Within HSE06 hybrid DFT, orthorhombic In2CdAg3Pd3Pt3 in No. 35 is found to have a mean atomic volume of 16.8 Å³ per atom.